First-principles data

## layered hexagonal (held flat) AlN with Gd on 33.3% of the cation sites, clamped to the wurtzite phase's (0001) plane at +1% biaxial strain, one quasi-random Al32Gd16N48 cell
r2SCAN+rVV10 results
effective coordination number (ECN) of Al: 3.5
average length of bonds to Al: 1.872 Å
effective coordination number (ECN) of Gd: 4.2
average length of bonds to Gd: 2.237 Å
effective coordination number (ECN) of N: 2.9
average length of bonds to N: 1.906 Å

## zinc blende AlN with Zn on 12.5% of the cation sites and Hf on 12.5% of the cation sites, stress-free, one quasi-random Al36Zn6Hf6N48 cell
r2SCAN+rVV10 results
effective coordination number (ECN) of Al: 4.0
average length of bonds to Al: 1.898 Å
effective coordination number (ECN) of Hf: 4.0
average length of bonds to Hf: 2.032 Å
effective coordination number (ECN) of Zn: 3.9
average length of bonds to Zn: 2.034 Å

## wurtzite Al0.75Sc0.25N in which Zn replaces 18.8% of the cations and 6.25% of the N sites are left vacant for charge compensation, zero stress, one Al27Sc12Zn9N45 special quasirandom structure (SQS)
r2SCAN+rVV10 results
effective coordination number (ECN) of Al: 3.8
average length of bonds to Al: 1.891 Å
effective coordination number (ECN) of Zn: 3.3
average length of bonds to Zn: 1.978 Å
effective coordination number (ECN) of Sc: 4.0
average length of bonds to Sc: 2.082 Å

## rock salt-type Al0.83Sc0.17N:La (8.33% of cations), zero stress, one Al36Sc8La4N48 special quasirandom structure (SQS)
r2SCAN+rVV10 results
effective coordination number (ECN) of Al: 5.2
average length of bonds to Al: 2.033 Å
effective coordination number (ECN) of Sc: 5.6
average length of bonds to Sc: 2.183 Å
effective coordination number (ECN) of La: 5.8
average length of bonds to La: 2.396 Å

## rock salt AlN with Ca on 8.33% of the cation sites and Ti on 8.33% of the cation sites, stress-free, one quasi-random Al40Ca4Ti4N48 cell
r2SCAN+rVV10 results
effective coordination number (ECN) of Al: 5.8
average length of bonds to Al: 2.041 Å
effective coordination number (ECN) of Ti: 5.8
average length of bonds to Ti: 2.056 Å
effective coordination number (ECN) of Ca: 6.0
average length of bonds to Ca: 2.230 Å

## In-substituted Al0.75Sc0.25N in the layered hexagonal phase, kept flat, with In at 8.33% cation-site occupancy, zero stress, one Al32Sc12In4N48 special quasirandom structure (SQS)
r2SCAN+rVV10 results
effective coordination number (ECN) of Al: 4.5
average length of bonds to Al: 1.972 Å
effective coordination number (ECN) of In: 4.8
average length of bonds to In: 2.157 Å
effective coordination number (ECN) of Sc: 4.8
average length of bonds to Sc: 2.112 Å

## antipolar o-ZrO2 (Pbca) with 6.25% Al cation substitution compensated by 1.56% vacancies on the O sublattice, coherent with the (111) plane of the polar phase at -2% biaxial strain, in its own most stable orientation, one SQS supercell (Zr30Al2O63)
r2SCAN+rVV10 results
effective coordination number (ECN) of Al: 4.9
average length of bonds to Al: 1.895 Å
effective coordination number (ECN) of Zr: 6.7
average length of bonds to Zr: 2.135 Å
effective coordination number (ECN) of O: 3.3
average length of bonds to O: 2.115 Å

## magnesium and tantalum co-doped zinc blende AlN, 25 at.% Mg and 12.5 at.% Ta on the cation sublattice, zero stress, one Al30Mg12Ta6N48 special quasirandom structure (SQS)
r2SCAN+rVV10 results
effective coordination number (ECN) of Al: 3.8
average length of bonds to Al: 1.895 Å
effective coordination number (ECN) of Ta: 3.9
average length of bonds to Ta: 1.939 Å
effective coordination number (ECN) of Mg: 3.9
average length of bonds to Mg: 2.063 Å